Al(CH3CH(CH2)CH3)Cl adsorbed on Al/Cu-terminated θ-CuAl2(101); RPBE//rev-vdW-DF2 (remark: the same calculation in rev-vdW-DF2 missed its lab check); formation energy w.r.t. Al(s) + CH$_{4}$(g) + HCl(g) + H$_{2}$(g): 1.80 eV
H-terminated Si(001)-(2×1) except at the reaction site, reaction H2S(g) → SH* + H* (dissociative adsorption) at neighbouring atoms of two dimers in one row (bare Si and bare Si), cell cross-section 2.36 nm² parallel to the surface; r2SCAN+rVV10 (remark: this method missed its lab check on barriers; no saddle was found); ΔE‡ (from the start of the path): 0.00 eV
breakdown of CCCHCHCC already adsorbed on Si/Ti-terminated Ti$_{5}$Si$_{3}$(0001) into CHCHCC* and C2*; harmonic transition-state theory on RPBE//rev-vdW-DF2 (remark: the program warned about an electronic state); log10 of the forward rate constant in s⁻¹ at 200 °C: 0.6; log10 of the forward rate constant in s⁻¹ at 300 °C: 2.8; log10 of the forward rate constant in s⁻¹ at 400 °C: 4.3
monoclinic ordered In$_{0.125}$Al$_{0.875}$N (Cm), Re atom occupying an In lattice site, ordered alloy, chemical potentials referenced to the elemental phases; r2SCAN with HSE06 band edges (remark: not checked against measurements); energy of defect formation with the Fermi level at the gap centre: 2.21 eV; ground-state defect charge for E$_{F}$ − E$_{V}$ = E$_{g}$/2: 2 e
reaction Ir(acac)3* → Ir(CH$_{3}$C(O)CC(CH$_{3}$)O)(acac)2* + H* on Ir(111) predosed with 15.5 Zn per nm², 1.61 nm² cell, acac: acetylacetonate; RPBE//rev-vdW-DF2 (remark: the barrier may be too high, as the path starts above the reactants' lowest state; it binds differently on the clean surface); coverage-induced shift of the transition-state energy from its clean-surface value, both relative to the gas phase: 2.80 eV
cubic OsAl (Pm$\bar{3}$m), W diffusion by exchange with a vacancy, W substituting for Os together with an Os vacancy as the initial state, whose lowest-energy solute-vacancy complex places W on an Al site; optB86b-vdW on r2SCAN geometries (remark: the same calculation in r2SCAN missed its lab check; may not be converged with the cell's size; an upper bound); E$_{a}$ for diffusion at constant c$_{v}$: 2.55 eV
amorphous SiO$_{2}$ with a surface OH density of 4.1 nm⁻², band of the bend of OH bonded to Si (mixed with the antisymmetric Si-O stretch of OH bonded to Si; the 3rd highest in wavenumber of 3 such; one mode per cell) at the reacting site before the step O-H* + (O)2Hf(NEtMe)2* → (O)3Hf(NEtMe)* + HNEtMe (earlier: Hf(NEtMe)4 binds at O-H and loses NEtMe as HNEtMe, then the grafted group loses NEtMe as HNEtMe to another O-H), cell covering 1.5 square nanometres; r2SCAN+rVV10 (remark: not checked against measurements; one small patch, and a learned potential made the glass); infrared intensity per cell for polarization perpendicular to the surface: 0.2 km/mol
Ga-on-As substitution close to the Al$_{2}$O$_{3}$/In$_{0.5}$Ga$_{0.5}$As(001) interface, In$_{0.5}$Ga$_{0.5}$As cation-terminated, at 5.0 Å into In$_{0.5}$Ga$_{0.5}$As off interface 1, the cation-terminated In$_{0.5}$Ga$_{0.5}$As (001) upper face bordering Al$_{2}$O$_{3}$, with bonds to 2 Ga and 2 In; HISS (remark: one site in one model; one charge is only metastable; the same calculation in HSE06 missed its lab check); trap energy E$_{T}$ − E$_{V}$ for the -1/-2 transition, with respect to the In$_{0.5}$Ga$_{0.5}$As valence band: 0.91 eV
a-InGaZnO (In:Ga:Zn = 5:1:6), Zn atom (bonded to 5 O; 3.65 Å from the defect) at interstitial H (charge -1; as H on metal; nearest metals Zn at 1.7 Å, Zn at 1.8 Å, Zn at 2.9 Å, Zn at 2.9 Å and In at 3.1 Å); LAK on r2SCAN geometries (remark: such values missed their lab check; a learned potential made the glass; usually not the lowest form at this charge; the sign means little, as η is near 1); ⁶⁷Zn NMR quadrupolar coupling parameter C_Q: 22.8 MHz
H_i point defect near the interface of a-HfO$_{2}$ on a-In$_{3}$GaZn$_{2}$O$_{8}$, 6.3 Å inside a-In$_{3}$GaZn$_{2}$O$_{8}$ from interface 1, coordinated by 1 O (q = +1) or 2 In (q = -1), E$_{F}$ = E$_{V}$ of a-In$_{3}$GaZn$_{2}$O$_{8}$, H$_{2}$ molecule reference; HSE (remark: one site in one model; its depth differs with its charge; not checked against measurements); formation energy (q = +1): -2.86 eV
bare NiAl(110), C atom (bonded to H and 2 C; one of 5 alike) of intact adsorbed phenol, coverage 1.08 per nm²; r2SCAN ΔSCF on r2SCAN+rVV10 geometries (remark: its lab check passed, but had no case like this); BE(C 1s) relative to the Fermi edge with single-line experimental calibration: 284.65 eV
wet chemical oxidation of the Ge-Si bond in SiGe (cluster model Ge(OH)F$_{2}$-SiH$_{3}$) by aqueous H$_{2}$O$_{2}$, reactants plus 3 explicit H2O, etchant conc. 1 M, multistep oxidative route; ωB97M-V/C-PCM//B3LYP-D4 (remark: this method missed its lab check; in ωB97M-V/SMD it lies below a neighboring minimum, so is no barrier from that side); Gibbs energy ΔG of transition state 2 (transfer of hydrogen) relative to the infinitely separated reactants at 25 °C: -38.4 kJ mol⁻¹
ordered Hf$_{0.5}$Zr$_{0.5}$O$_{2}$ (P2$_{1}$), Rh atom occupying a Hf lattice site, chemically ordered alloy; HSE; Rh–O nearest-neighbour bond length for charge -5: 2.03 Å; displacement of Rh from the lattice site in charge state -5: 1.28 Å
tetragonal (P42/nmc) ZrO2 with N on 1.56% of the anion sites and H on 1.56% of the anion sites, stress-free, Zr32O62NH cell; GGA-PBEsol (remark: not checked against measurements); smallest pseudocubic lattice constant: 5.068 Å; second-longest pseudocubic lattice parameter: 5.070 Å; longest edge of the pseudocubic cell: 5.173 Å
a-In-Hf-Zn-O (In:Hf:Zn = 3:1:2) containing an H_i defect, 145-atom supercell, sample 4, E$_{F}$ at the CBM, referenced to ½H$_{2}$; r²SCAN (remark: a learned potential made the glass; not checked against measurements); formation energy E^f[X^q] of the lowest-energy site, q = +1: -0.98 eV; formation energy at the energetically preferred site for net charge -1, taking only the hydride form for the -1 state: 0.31 eV
zinc-blende Si$_{0.5}$Ge$_{0.5}$ (F$\bar{4}$3m), Nb atom occupying a Si lattice site, an ordered alloy, charge 0, spin 1/2, about D2d symmetry, nucleus: Si with 4 Ge at 2.39 to 2.40 Å, 7.85 Å from the atom with the most spin, mean of 8 alike; r2SCAN on HSE06 geometries (remark: the isotropic part lacks core polarization); ²⁹Si a$_{iso}$: -1.38 MHz; anisotropic ²⁹Si hyperfine constant b (A∥ = a + 2b): 0.10 MHz
acid dissociation [Fe(C$_{3}$H$_{2}$O$_{4}$)(H$_{2}$O)$_{4}$] ⇌ [Fe(C$_{3}$H$_{2}$O$_{4}$)(OH)(H$_{2}$O)$_{2}$]⁻ + H$_{2}$O + H⁺ in aqueous solution, ligand, in any protonation state: malonate; ωB97M-V/SMD//B3LYP-D4 with no outer waters and a literature proton hydration energy (remark: this method missed its lab check; the method's mean absolute error on like measurements is 4.1 log units); pK_a at 25 °C: 8.4; ΔG°_rxn(25 °C): 47.7 kJ mol⁻¹
Pca2₁ Hf$_{0.5}$Zr$_{0.5}$O$_{2}$ with 6.25% Y on cation sites and 3.12% H on anion sites, σ = 0, one Hf$_{15}$Zr$_{15}$Y$_{2}$O$_{62}$H$_{2}$ SQS supercell, coherent polarization reversal with polar/spacer layer exchange; r2SCAN+rVV10 (remark: the band's highest image may be no saddle; another path to the same state is lower); average volume per cation in the transition-state structure: 36.58 Å3; theoretical band gap E$_{g}$ (at the transition state): 4.89 eV
In-Zn-O in the amorphous phase (In:Zn at. ratio 1:1), In atom (bonded to 5 O; 3.23 Å from the defect) at interstitial H (charge -1; as a hydroxyl; nearest metals Zn at 2.5 Å, Zn at 2.6 Å, Zn at 2.7 Å, In at 2.9 Å and Zn at 3.2 Å); HSE06 on r2SCAN geometries (remark: such values missed their lab check, which had only other elements; a learned potential made the glass; it may ionize in a larger cell; metals trap two of the electrons, and in HSE06 such forms are almost never as stable as charge +1); ¹¹⁵In nuclear quadrupole coupling constant (C_Q): 234 MHz
amorphous InGaZnO4 of low density (5.53 g/cm³), O vacancy with one H 2.1 Å away (charge 0; as H on metal; the missing O was bonded to 2 In and 1 Zn; the metals nearest to the vacant site are In at 2.1 Å, In at 2.1 Å, Zn at 2.4 Å, Zn at 3.6 Å and Zn at 3.6 Å); LAK on r2SCAN geometries (remark: not checked against measurements; a learned potential made the glass; the structure isn't a minimum in HSE06; it may ionize in a larger cell; this form is never the stable one in HSE06); standard deviation of the full EPR spectrum due to In, Ga and H hyperfine splittings: 356.1 mT; square root of the second central moment of the full EPR spectrum due to In, Ga and H hyperfine interactions without the nucleus contributing most: 138.3 mT; fractional spin participation ratio in a supercell of approximately 170 atoms: 0.050
the reaction Mo(PhMe)2* → Mo(cyclo[C(CH2)CHCHCHCHCH])(PhMe)* + H* on Mo(110) precovered with 9.1 H per nm², 1.75 nm² cell; rev-vdW-DF2 (remark: this method missed its lab check on clean surfaces' barriers); forward activation barrier from the adsorbed reactant: 0.27 eV; coverage-induced shift of the transition-state energy from its clean-surface value, both relative to the gas phase: 0.18 eV
Ge(111) with one H on every top Ge atom after H→Br exchange of 4.8 per nm², removal of one surface atom as GeBr2(g), simulation cell with a 1.25 nm² cross-section parallel to the surface; HSE06//r2SCAN+rVV10 (remark: not checked against measurements; an upper bound); energy required for removal at the least strongly held site found, any ligands being taken from the surface: 3.77 eV
gallium nitride, Ge-F pair (Ge$_\text{Ga}$–F$_\text{N}$), total magnetic moment 1 μB for q = +2 and 0 μB for q = +1; HSE (remark: one charge is never the lowest (negative U); the pair isn't bound at some charges; from an extrapolated curve; such barriers missed their lab check, and real ones can be far lower); classical electron trapping barrier from configuration-coordinate potential energy curves, defect charge +2 before capture: 0.21 eV
In-Zn-O in the amorphous phase (In:Zn at. ratio 5:1), O atom (neighbours Zn at 2.00 Å (which has 5 O), Zn at 2.02 Å (4 O), Zn at 2.16 Å (5 O), In at 2.18 Å (5 O); 2.75 Å from the defect) at an O vacancy (charge 0; the missing O was bonded to 3 In; nearest metals In at 1.8 Å, In at 1.9 Å, In at 2.2 Å, Zn at 3.4 Å and Zn at 3.5 Å), broadening width 1 eV, energies corrected to reproduce the experimental peak in ZnO; r2SCAN with half a core hole (remark: such values missed their lab check; a learned potential made the glass; it may ionize in a larger cell; includes a lasting rearrangement of the glass); O K-edge onset energy (σ = 0.25 Mb): 531.29 eV; E$_{centroid}$ (O K-edge XAS, 528–548 eV): 538.40 eV; energy position of peak 1 of 3 in the O K-edge X-ray absorption near-edge structure: 534.6 eV; E$_{peak}$ (O K-edge XAS, 2nd of 3 peaks): 537.8 eV; energy position of peak 3 of 3 in the O K-edge absorption spectrum: 541.4 eV